Calculated properties

Hf1 O2 Ti1 Zr2 in P1, no. 1, P = 4.5 GPa by GGA-PBEsol → density of states within about 0.4 eV of the Fermi energy 0.398 states/eV per atom
monoclinic C12H8AgN5Te3 in C2 by r²SCAN+D3(BJ) → density ρ 2.858 g/cc, mean nearest-neighbour distance 1.320 Å, cell length a 24.64 Å, length of lattice vector b 6.702 Å, c-axis length 5.027 Å, lattice angle β of the conventional cell 93.42 °
Ge2 Hg1 Mg1 P4 in I-4, no. 82, uniaxial [001] strain of -1.2% by SevenNet-0+D3(BJ) (machine-learned potential) → average volume per atom 21.9 Å^3/atom
Al1 Co1 Ge1 in Pnma, no. 62 by WC → density of states within about 0.4 eV of the Fermi energy 0.526 states/eV per atom
CuAu-type NbIr, uniaxial [001] strain of +2% by MN12-L → density of states within about 0.2 eV of the Fermi energy 0.826 states/eV per atom, average Fermi velocity 6.378 10⁵ m/s
Ni1 Se4 Y5 in I4/m, no. 87, under biaxial strain of +2.4% in the (001) plane by HISS → average volume per atom 24.6 Å^3/atom
Ge1 Hf4 Si2 Zn1 in P-6m2, no. 187 by HSE → average volume per atom 19.9 Å^3/atom
Ba1 I6 Sr1 Tl2 in R3, no. 146 by PBEsol+D3 (remark: doubtful: it relaxed to a cell whose proportions differ from the given one's by over 8%) → calculated E<sub>g</sub> 3.31 eV
Al1 Co2 Sn2 in P-3m1, no. 164, under biaxial strain of +1% in the (10-10) plane by HSE → calculated E<sub>g</sub> 0.00 eV
I2 La2 Pb1 in R-3m, no. 166 by rev-vdW-DF2 → formation energy per atom -1.35 eV atom⁻¹
Ag2 Ba1 O3 Se1 Si1 in Cmm2, no. 35, under biaxial strain of -2% in the (100) plane by GGA-PBEsol (remark: doubtful) → directional harmonic mean hole mass ⟨1/m<sub>h</sub>*⟩⁻¹ 1.188 m_0
Pd3 Te8 in R-3, no. 148, uniaxial [0001] strain of +0.8% by PET-OMAD-S (machine-learned potential) → average volume per atom 24.7 Å^3/atom